Simulation summary

Al3Zr [#139], random vacancies on the Al sublattice, D023 phase, concentration of 16% on the Al sublattice, or 12.0 per 100 total lattice sites; GGA-PBEsol (remark: a cell changed shape, which a film might not allow; not fully relaxed); shortest distance from Zr to the nearest Zr 3.13 Å; shortest distance from Zr to the nearest Al 2.72 Å; shortest distance from Al to the nearest Al 2.62 Å